DFT results

MgHgUI6 (magnesium mercury uranium iodide) (space group P312, No. 149) was studied in r2SCAN+rVV10, where its calculated band gap Eg equals 0.42 eV.
Within r2SCAN+rVV10, ScSeBr (space group Pmmn, No. 59) is found to have a hole effective mass along the a axis of 0.29 m0, an effective mass of holes in the b direction of 0.61 m0 and an effective hole mass along the crystallographic c axis of 33 m0.
Within HSE06 hybrid DFT, NaSCN·2H2O (space group P-1, No. 2) is found to have a calculated band gap Eg of 5.64 eV.
Within r2SCAN+rVV10, Ba2MgScSe5 (barium magnesium scandium selenide) (space group Cmc21, No. 36) is found to have a ρλ along the worst axis of 69.2 ×10⁻¹⁶ Ω m².
Within r2SCAN meta-GGA, intermetallic SrCaPt (space group Pnma, No. 62) is found to have a reflectance at a wavelength of 450 nm of 30 %, a reflectance at a wavelength of 550 nm of 59 %, a reflectance at a wavelength of 633 nm of 65 % and a reflectance at a wavelength of 650 nm of 65 %.
Within r2SCAN meta-GGA, Co6Ge2C (space group P4/mmm, No. 123) is found to have an average volume per atom of 10.9 Å³ per atom.
CsCl-type PdCu was studied in r2SCAN meta-GGA, where its interband ε2 at 3 eV equals 9.7 and its interband ε2 at 5 eV equals 5.6.
ordered Ba0.75Sr0.1875Ca0.0625 (space group P4/mmm, No. 123) was studied in r2SCAN meta-GGA, where its formation energy per atom equals -0.01 eV/atom.